Computed values

- W₈Ru (I4/mmm, no. 139), (110) surface plane, 13.3 Å slab: DFT (PBEsol) surface energy 3.57 J/m2
- YNb₂Pd₉ (I4/mmm, no. 139): rMS-RPBEl density of states within about 0.4 eV of the Fermi level 0.449 states/eV per atom
- Ta2PdSe6 (C2/m), P substituting for Se (site 2 of 3), 1 in 18: r2SCAN+rVV10 density of states within about 0.4 eV of the Fermi level 0.219 states/eV per atom
- Mg₄TeSeS₁₀ (P1̄, no. 2): PET-OMat-S (machine-learned potential) shear modulus (Hill average) 20.47 GPa, Young's modulus (Hill average) 52.17 GPa, highest zone-centre vibration of the computed cell 511.4 cm⁻¹, Poisson's ratio (Hill average) 0.274, longitudinal speed of sound in a polycrystal 4.724 km/s, transverse speed of sound in a polycrystal 2.636 km/s